First-principles data

Crystal, Space group, Case, Method, DOS near E_F (about ±0.4 eV) [states/eV per atom]
SrCa8Mg4, "I4/mmm, No. 139", "Ba dopant on a Ca site (Ba_Ca) (12-fold site), 6.25% Ba", r²SCAN, 0.947